Calculated properties

Within r²SCAN+rVV10, an atomically thin sheet of CdI2-type silicon disulfide (P-3m1, trigonal) (3L) is found to have a VBM depth below vacuum of 6.75 eV.
Within AM05, ordered KI0.75Cl0.25 (Pm-3m, cubic) is found to have a V/N of 42.8 Å3/atom.
The neutral V_Cu defect (11-fold site) in Cu2Te (copper(I) telluride) (C2/m, monoclinic) (24 atoms per supercell) was studied in r²SCAN+D3(BJ), where its average outward displacement of the defect's nearest neighbors equals -0.029 angstrom and its maximum atomic displacement in the host lattice equals 0.196 angstrom.
Within DFT (PBEsol), MnV4PtC2 (Immm, orthorhombic) is found to have a V/N of 10.9 Å3/atom.
Within PBEsol+DMFT, HgMnF6 (R-3, rhombohedral) is found to have a maximum PM-phase persistent d-shell moment of 2.960 Bohr magnetons and a maximum instantaneous local moment of a d shell of 3.108 Bohr magnetons.
Within DFT (r2SCAN), the (110) face of TiW2CrN2 (P4mm, tetragonal) (6.3 Å slab) is found to have an E_vac − EF of 3.91 eV.
The (010) face of Sr3Au2Ga4 (C2/m, monoclinic) (9.0 Å slab) was studied in DFT (r2SCAN), where its density of states within about 0.2 eV of the Fermi energy equals 0.614 states/eV per atom.
Within WC, Nb7Ru (I4/mmm, tetragonal) is found to have a density of states within about 0.2 eV of the Fermi energy of 0.822 states/eV per atom.